optB88-vdW//r2SCAN+rVV10 run on a-Si3N4 with 4.3 NH2/nm² and 4.3 NH/nm², reaction N-H* + SiMe3(OMe) → N-SiMe3* + MeOH (SiMe3(OMe) = methoxytrimethylsilane), surface cell area 1.16 nm² (remark: not checked against measurements; its edge-sharing tetrahedra may be unusually reactive; one patch of a glass that a learned potential made; the slab has a lower form) finished: reaction energy (from the separated reactants to the adsorbed products) = -0.32 eV, reaction energy (from the separated reactants to the separated products) = 0.11 eV, desorption energy of the gaseous product = 0.43 eV
DFT (r2SCAN) run on hexagonal Ru (space group P63/mmc), unsupported 1.07-nm-thick nanosheet with (0001) faces, made, 5 atomic planes, ordered array of 7.9 F adatoms per nm² on the upper surface, at 300 K, current flow in the [1-100] direction (remark: not checked against measurements) finished: ballistic conductance per width = 20.2 G₀/nm, ballistic conductance per cross-sectional area = 1.47 ×10¹⁵ S/m², ratio to the bulk's ballistic conductance per area = 1.05, ratio to the bulk's conductivity (at the same constant relaxation time) = 0.785, ratio to the clean film's ballistic conductance (along the same crystal direction) = 0.847
r2SCAN+rVV10 run on clean tungsten (110) surface, reaction MoF6 → MoF5* + F* at a full inhibitor layer of acetylacetone (enol) (bound by Hacac → C5H7O2* + ½ H2; 2.7 per nm²), surface cell area 1.48 nm² (remark: not checked against measurements; the inhibitors move aside, over an unknown barrier) finished: reaction energy (from the separated reactants to the adsorbed products) = -2.53 eV
CCSD(T)//ωB97X-D3(BJ) run on splitting of a free SiHFClBr molecule into neutral SiFClBr and H fragments (remark: not checked against measurements) finished: bond dissociation energy at 0 K = 3.99 eV
ωB97M-V/SMD//B3LYP-D4 with no outer waters run on [SbCl6]- in aqueous media, S = 0 state in an octahedral environment finished: intrinsic atomic orbital charge on Sb = 1.58 e, mean intrinsic atomic orbital charge per Cl ligand = -0.43 e
ωB97M-V//ωB97X-D3(BJ) run on the gas-phase dissociation LiCl⁻ → Li⁻ + Cl (remark: not checked against measurements) finished: dissociation energy at 0 K = 4.80 eV
r2SCAN + Boltzmann transport with a constant mean free path run on C14 SrMg2 (space group P63/mmc), r2SCAN structure (remark: not checked against measurements) finished: transverse orbital magnetoresistance Δρ/ρ (averaged over three axes, with field times mean free path at 100 T nm) = 5.5 %, transverse orbital magnetoresistance Δρ/ρ (averaged over three axes, with field times mean free path at 1000 T nm) = 110 %, longitudinal orbital magnetoresistance Δρ/ρ (averaged over three axes, with field times mean free path at 100 T nm) = 2.3 %, longitudinal orbital magnetoresistance Δρ/ρ (averaged over three axes, with field times mean free path at 1000 T nm) = 26 %
rev-vdW-DF2//r2SCAN+rVV10 run on PbF2 (bulk) (space group Fm-3m), etch reaction PbF2(s) + CH3OH(g) → PbF(OCH3)(g) + HF(g) (remark: only r2SCAN+rVV10 has a lab check's verdict) finished: overall reaction energy per atom removed = 2.68 eV
r2SCAN+SOC + Boltzmann transport with a constant relaxation time run on orthorhombic Mo2C (molybdenum carbide) (space group Pbcn), r2SCAN cell and atomic positions, with b > c > a (remark: the same calculation in r2SCAN missed its lab check on Hall coefficients for a constant mean free path) finished: ordinary weak-field Hall coefficient at 295 K (negative if electron-like) (field along a) = -3.73 ×10⁻¹⁰ m³/C, ordinary weak-field Hall coefficient at 295 K (negative if electron-like) (field along b) = -0.144 ×10⁻¹⁰ m³/C, ordinary weak-field Hall coefficient at 295 K (negative if electron-like) (field along c) = -3.03 ×10⁻¹⁰ m³/C, ordinary weak-field Hall coefficient at 295 K (negative if electron-like) (averaged over directions) = -2.30 ×10⁻¹⁰ m³/C
HSE06 on r2SCAN geometries run on amorphous In-Ga-Zn-O (In:Ga:Zn = 1:2:1), O atom (neighbours Ga at 1.88 Å (which has 5 O), Zn at 1.89 Å (3 O), Zn at 2.11 Å (4 O), In at 2.36 Å (6 O); 2.41 Å from the defect) at an O vacancy holding one H (charge +1; as H on metal; the missing O was bonded to 1 Ga and 3 Zn; nearest metals Zn at 1.7 Å, Zn at 1.9 Å, Zn at 2.1 Å, Ga at 2.7 Å and In at 3.5 Å) (remark: such values missed their lab check; a learned potential made the glass; the sign means little, as η is near 1) finished: quadrupole coupling C_Q of ¹⁷O = 2.94 MHz, field-gradient asymmetry η = 0.91
rev-vdW-DF2 on r2SCAN+rVV10 geometries run on one Mo atom on free-standing monolayer 1H-MoS2 with one Mo vacancy (remark: the same calculation in r2SCAN+rVV10 missed its lab check) finished: binding energy (at its deepest site, against the free atom, positive if bound) = 13.93 eV, energy relative to an adatom on the pristine sheet (at its deepest site) = -12.22 eV
DFT (r2SCAN) run on amorphous In-Ga-Zn oxide (In:Ga:Zn = 1:4:1), O atom (bonded to 3 Ga; 3.59 Å from the defect) at interstitial H (charge -1; as H on metal; nearest metals Ga at 1.6 Å, Ga at 2.2 Å, Ga at 3.2 Å, Ga at 3.3 Å and In at 3.4 Å) (remark: such values missed their lab check; a learned potential made the glass; usually not the lowest form at this charge; includes a lasting rearrangement of the glass) finished: quadrupole coupling C_Q of ¹⁷O = 4.32 MHz, field-gradient asymmetry η = 0.15
PBE0-D3(BJ) on r2SCAN+rVV10 geometries run on hydrogenated amorphous silicon carbide (SiC:H) with 42% H (modelled as Si40C44H60), reaction Si-H + NH3 → Si-NH2 + H2 of one molecule with one Si-H bond, at one 1.49 Å bond picked as typical, with the attacked Si bonded to 2 H and 2 C, and the leaving H to 1 Si (remark: the same calculation in r2SCAN+rVV10 missed its lab check on reaction energies; the glass is a bond-switching model) finished: reaction energy (from the free gas and the empty glass, with the by-product removed to the gas, negative if favourable) = 0.00 eV
LAK on r2SCAN geometries run on amorphous In-Ga-Zn-O (In:Ga:Zn = 1:1:2), Zn atom (bonded to 4 O; 2.85 Å from the defect) at an O vacancy holding one H (charge +1; as H on metal; the missing O was bonded to 1 In and 2 Zn; nearest metals Zn at 1.8 Å, Zn at 1.9 Å, In at 2.8 Å, Zn at 2.8 Å and Zn at 3.3 Å) (remark: such values missed their lab check; a learned potential made the glass) finished: quadrupole coupling C_Q of ⁶⁷Zn = -11.0 MHz
HISS run on a Si dangling bond (backed by three Si) near the interface of Si2N2O on Si(001), 1.0 Å into the Si from interface 2 (remark: one site in one model; shallow levels aren't counted) finished: stable charge with the Fermi level at the VBM of Si = 1 e, stable charge with the Fermi level at the CBM of Si = -1 e
optB88-vdW//rev-vdW-DF2 run on CNH adsorbed on Si-terminated Mo3Si(110) (remark: the same calculation in rev-vdW-DF2 missed its lab check) finished: formation energy (against CH4(g), NH3(g) and H2(g)) = 1.99 eV
harmonic transition-state theory on RPBE//rev-vdW-DF2 run on SiClI3* → SiClI2* + I* on Ni/Si-terminated NiSi(111) (remark: the saddle is mainly another motion than the bond's breaking) finished: log10 of the backward rate constant in s⁻¹ (300 °C, per site at unit coverages) = -3.1, log10 of the reaction probability per collision from the gas (300 °C) = -9.6
HSE06+rVV10 on r2SCAN+rVV10 geometries run on one Sr atom on free-standing pristine monolayer 1T-HfSe2 (remark: not checked against measurements; may not be converged) finished: barrier to pass through the sheet from where it lands = 5.35 eV
PBEsol ΔSCF on r2SCAN+rVV10 geometries run on hydroxylated (001) surface of anatase TiO2 with 4.7 terminal OH groups per nm², C atom (in C2F3O2; bonded to 3 F and C) of the adsorbed product of the step OH* + CF3COOH → O2CCF3* + H2O, adsorbate coverage of 0.78 per nm² (remark: not checked against measurements; the real surface's full reconstruction is left out; the product may have lower forms) finished: core-level C 1s binding-energy shift (relative to C bonded to 3 F and C in gaseous CF3COOH) = -1.56 eV
scalar-relativistic r2SCAN run on K + W system (two neutral atoms in free space), spin treatment: unrestricted, state: lowest found finished: expectation value of S² (0.7 Å apart) = 0.75, expectation value of S² (0.8 Å apart) = 0.75, expectation value of S² (0.9 Å apart) = 3.75, expectation value of S² (1 Å apart) = 0.76, expectation value of S² (1.1 Å apart) = 0.76, expectation value of S² (1.2 Å apart) = 3.76
LAK on r2SCAN geometries run on amorphous In-Ga-Zn-O (In:Ga:Zn = 3:1:1), In atom (neighbours O at 2.06, 2.07, 2.12, 2.12 and 2.40 Å; nearest metal Ga at 3.17 Å; 3.98 Å from the defect) at an O vacancy holding one H (charge 0; as H on metal; the missing O was bonded to 3 In and 1 Ga; nearest metals Ga at 1.6 Å, In at 2.3 Å, In at 2.5 Å, In at 3.6 Å and Ga at 3.8 Å) (remark: not checked against measurements; a learned potential made the glass; it may ionize in a larger cell; the isotropic part lacks core polarization; this form is never the stable one in HSE06) finished: isotropic ¹¹⁵In hyperfine coupling = 114 MHz, principal ¹¹⁵In hyperfine value (smallest in size) = 111 MHz, principal ¹¹⁵In hyperfine value (middle in size) = 111 MHz, principal ¹¹⁵In hyperfine value (largest in size) = 121 MHz
DFT (LDA) run on polar o-Hf0.5Zr0.5O2 with 6.25% of the cations replaced by Y and 1.56% of the O sites left vacant as compensation, single-domain (001) epitaxial film at -2% in-plane biaxial strain, single Hf15Zr15Y2O63 SQS, 1 ∥ long axis, 3 ∥ polarization defined relative to the fluorite phase (remark: not checked against measurements) finished: elastic constant C11 = 445 GPa, elastic constant C22 = 396 GPa, elastic constant C33 = 417 GPa, elastic constant C23 = 153 GPa, elastic constant C13 = 156 GPa, elastic constant C12 = 211 GPa
HSE06-D3(BJ)//r2SCAN+rVV10 run on otherwise H-covered Al0.25Ga0.75N(0001), reaction Mg(C5H5)2(g) + NH2* → NH(MgC5H5)* + C5H6(g) (exchange with a surface group; the two bonds swap partners) at a surface Ga atom, H on three top atoms in four, a neighbouring Ga bears H, 1.04 nm² cell (remark: not checked against measurements; a higher saddle may lie on the way; one random arrangement of the alloy; the saddle covers only a later part of the step; the surface rearranged as it relaxed) finished: activation barrier (from the start of the path) = 2.12 eV, transition-state energy (relative to the separated reactants) = 0.04 eV, reverse barrier (from the adsorbed products) = 0.62 eV
DFT (r2SCAN) run on tetragonal intermetallic PtPb3Bi (space group P42/mnm), r2SCAN-relaxed structure (remark: without dispersion, so weakly bound layers or chains may lie too far apart) finished: mean Fermi velocity = 6.71 ×10⁵ m/s
r2SCAN-D4//ωB97X-D3(BJ) run on gas-phase dissociative electron attachment e⁻ + PH2(NEt2) → PH2 + NEt2⁻ (remark: not checked against measurements) finished: thermochemical threshold energy at 0 K = 1.81 eV
unimolecular rate theory on ωB97M-V//PBE0-D3(BJ) run on gaseous CH3NCH2, 10 Pa in 100 Pa of N2 (remark: this method missed its lab check on main-group rates; faster routes may be missing) finished: log10 of an upper bound on the total one-step unimolecular decomposition rate in s⁻¹ (100 °C) = -25.5, log10 of an upper bound on the total one-step unimolecular decomposition rate in s⁻¹ (200 °C) = -16.8, log10 of an upper bound on the total one-step unimolecular decomposition rate in s⁻¹ (300 °C) = -11.3, log10 of an upper bound on the total one-step unimolecular decomposition rate in s⁻¹ (400 °C) = -7.4, temperature at which an upper bound on the total one-step unimolecular decomposition rate reaches 0.01 s⁻¹ = 630 °C
transition-state theory on r2SCAN+rVV10 run on amorphous organosilicate dielectric (SiCOH) averaging 0.67 methyl groups per silicon atom (simulated as Si27C18O45H54), reaction Si-CH3 + HCl → Si-Cl + CH4 of one molecule with one Si-CH3 bond, at a typical Si–C linkage of 1.85 Å, target Si bonded to 3 O and 1 C, leaving C to 3 H and 1 Si, with Si–C–X angles of 108°, 112° and 113° (remark: not checked against measurements; the glass is a bond-switching model; no tunnelling or back reaction) finished: log10 of the prefactor in s⁻¹ (including the zero-point term, 900 °C) = 12.3
RPBE//r2SCAN+rVV10 run on LaCl3 (bulk) (space group P63/m), etch reaction LaCl3(s) + HI(g) → LaCl2I(g) + HCl(g) (remark: only r2SCAN+rVV10 has a lab check's verdict) finished: overall reaction energy per atom removed = 1.54 eV
r2SCAN+rVV10//rev-vdW-DF2 run on reaction Mo((CH3)3CNH)(NH2)* → Mo((CH3)3CNH2)(NH)* on Mo/N-terminated β-Mo2N(001) (remark: this method puts whole depositions too far uphill; the program warned about an electronic state) finished: reaction energy (each species adsorbed separately) = 1.07 eV
scalar-relativistic r2SCAN run on Mo + Ru system (two neutral atoms in free space), positive sign corresponds to δ+ on Ru, lowest electronic state obtained finished: dipole moment (1.3 Å apart) = -1.03 D, dipole moment (1.4 Å apart) = -1.05 D, dipole moment (1.5 Å apart) = -0.62 D, dipole moment (1.6 Å apart) = -0.61 D, dipole moment (1.8 Å apart) = -0.59 D, dipole moment (2 Å apart) = -0.68 D
PBEsol on HSE06 geometries run on InGaZnO4 (space group P2/m), W on In's site next to a vacancy of Ga, Ga and Zn ordered in rows, charge +2, spin 1, on the In site with 6 O at a mean 2.19 Å, about C1 symmetry, nucleus: Zn with 4 O at 1.92 to 2.00 Å, 4.09 Å from the atom with the most spin finished: net spin on the atom (in its Voronoi cell) = 0.049 electrons
rev-vdW-DF2 run on F in place of one Ti atom 3.8 Å below the Si/Ti-terminated Ti5Si3(0001) surface, F relaxes off the site (remark: this method missed its lab check on pure metals) finished: substitution energy (F taken from gaseous HF minus ½ H2, Ti returned to solid Ti) = 3.40 eV